Computed values

crystal & symmetry & functional & clamped-ion permittivity ε$_∞$ computed with the r2SCAN functional \\
\hline
Be$_4$Te$_3$Se & P$\bar{4}$m2, tetragonal & r2SCAN & 6.60 \\